At the ωB97X-D3(BJ) level, gaseous BaCl2 (name: barium dichloride) shows a center–ligand internuclear distance R(Ba–Cl) of 2.706 Å and a bond angle ∠(Cl–Ba–Cl) of 130 °.